rhombohedral NaScS2 (R-3m, rhombohedral), on the lattice of NaAlS2
functional: SCAN
calculated minimum direct energy gap: 2.724 eV

monoclinic Sb2SO6 (C2/c, monoclinic)
functional: AM05
calculated minimum direct energy gap: 3.292 eV